First-principles data

crystal & symmetry & system & theory & remark & result \\
\hline
MoVC2 & P-3m1 & (10-10) surface, 5.0 Å film & DFT-PBEsol & - & surface energy 2.25 J/m2 \\
Mg2Cd3STe4 & Cm & - & DFT (r2SCAN) & - & lattice constant a 14.95 Å; lattice constant b 4.505 Å; lattice constant c 11.04 Å \\
Pb2Cd5Te7 & P1, no. 1 & neutral Te vacancy defect (site 7 of 7), 28-atom cell, from the pure elements & rev-vdW-DF2 & doubtful: it includes the strain energy of another functional's geometry & defect formation energy 1.86 eV \\
Cs2Li2ZrSe4 & C222 & neutral Li vacancy (site 2 of 2), 36-atom cell, from the pure elements & GAM & doubtful: it includes the strain energy of another functional's geometry & defect formation energy 2.39 eV \\
Al2BP2As & P3m1, no. 156 & (11-20) slab, 5.5 Å film & PBEsol+D3(BJ) & doubtful: it includes the strain energy of another functional's geometry & surface energy 1.29 J/m2 \\
MgZnSn & Cmc2_1, no. 36 & Cd dopant on a Zn site, 1 in 8 & r2SCAN+SOC & - & density of states within about 0.4 eV of the Fermi level 0.219 states/eV per atom \\
HfTa2Te6 & C2/m, no. 12 & - & MACE-MPA-0 (machine-learned potential) & doubtful: it includes the strain energy of another functional's geometry & energy of formation -0.52 eV/atom \\
ordered Ge1.5SnSi0.5N4 & Pm, no. 6 & neutral Si antisite on the Ge site (site 1 of 3), 28-atom cell, from the pure elements & DFT (LDA) & doubtful: it includes the strain energy of another functional's geometry & defect formation energy -2.80 eV \\
ordered AgSn0.5Si0.5Te2 & Fmm2, no. 42 & neutral Ag antisite on the Sn site, 32-atom cell & DFT-PBEsol & - & density of states within about 0.4 eV of the Fermi level 0.286 states/eV per atom \\
Fe2Co & P-6m2, no. 187 & (11-20) slab, 7.3 Å film & DFT-PBEsol & doubtful: the cells may differ in a second way, such as a distortion that only some of them made, so their differences needn't come from the stated change & mean distance to the nearest neighbour 2.349 Å; distance between the film's outermost nuclei 6.427 Å; shortest distance between two atoms 2.316 Å \\
Zn2CrAl3O8 & R-3m, no. 166 & - & TASK & - & largest spin moment on one atom 2.890 μB \\
BiSO & I4/mmm, no. 139 & (100) slab, 7.8 Å film & DFT (r2SCAN) & - & calculated smallest direct gap 1.212 eV \\
β-cristobalite SiO2 & I-42d, no. 122 & Fe dopant on a Si site, 1 in 8 & WC & - & net spin moment of the cell 4 μB; largest spin moment on one atom 2.998 μB \\
Co2AgAl3 & P4/mmm, no. 123 & (110) slab, 4.0 Å film & PBEsol+SOC & - & net moment 0.21 μB/atom \\
PbCd2STe2 & P3m1, no. 156 & (11-20) slab, 9.3 Å film & TASK & - & ionization energy 5.19 eV \\
Cr7Se8 & C2/m, no. 12 & S dopant on a Se site (site 1 of 3), 1 in 16 & MS-PBEl & - & density of states within about 0.4 eV of the Fermi level 0.494 states/eV per atom; spin polarisation near the Fermi level 5.33 %; net spin moment of the cell 7.36 μB; largest spin moment on one atom 3.411 μB \\